Computed values

* FNiO₂ in C222₁, no. 20, neutral Ni-site vacancy (V_Ni), 32-atom cell, chemical potentials of the pure elements: GGA-PBEsol (remark: doubtful: the cells may be in different spin or electronic states, so their differences needn't come from the stated change) formation energy E_f 2.2 eV
* FeO₄S in Pmn2₁, no. 31, neutral O-site vacancy (V_O) (site 2 of 3), 24-atom cell, chemical potentials of the pure elements: HSE (remark: not the ground state) formation energy E_f 2.6 eV
* Ag₄LaMg₅ in P4/mmm, no. 123, neutral Ag antisite on the Mg site (Ag_Mg) (site 2 of 3), 40-atom cell, chemical potentials of the pure elements: MACE-MPA-0 (machine-learned potential) formation energy E_f 0.1 eV
* HfSe₈SnZr₂ in P3̄m1, no. 164, neutral Hf-site vacancy (V_Hf), 48-atom cell, chemical potentials of the pure elements: HSE06+D3(BJ) (remark: doubtful: it includes the strain energy of another functional's geometry) formation energy E_f 7.1 eV
* KCuF3 in Pm-3m, neutral F vacancy, 40-atom cell, from the pure elements: rMS-RPBEl (remark: doubtful: it includes the strain energy of another functional's geometry) formation energy E_f 2.6 eV
* ordered In₀.₇₅Ga₀.₂₅P in I2₁2₁2₁, no. 24, neutral P-site vacancy (V_P) (next to 2 Ga and 2 In), 32-atom cell, chemical potentials of the pure elements: GGA-PBEsol formation energy E_f 2.6 eV
* AsCa₃P₂ in P6̄2m, no. 189, neutral Ca-site vacancy (V_Ca) (site 1 of 2), 36-atom cell, chemical potentials of the pure elements: optPBE-vdW (remark: doubtful: it includes the strain energy of another functional's geometry) formation energy E_f 3.9 eV
* Hf2TiSe3Te3 in P3m1, neutral Te vacancy (site 3 of 3), 36-atom cell, from the pure elements: PET-OMat-S (machine-learned potential) (remark: doubtful: it includes the strain energy of another functional's geometry) formation energy E_f 2.0 eV